Computed values

crystal	theory	remark	Gibbs adsorption energy within the harmonic approximation at 200 °C and 10 Pa [eV]	Gibbs adsorption energy within the harmonic approximation at 300 °C and 10 Pa [eV]	Gibbs adsorption energy within the harmonic approximation at 400 °C and 10 Pa [eV]
MoOI2 adsorbed on the Mo (321) facet	r2SCAN+rVV10//rev-vdW-DF2	the same calculation in rev-vdW-DF2 missed its lab check on binding energies; a bond is so stretched that an adsorbate may be little more than its pieces; some starts fell apart, so it may be short-lived	-6.33	-6.03	-5.73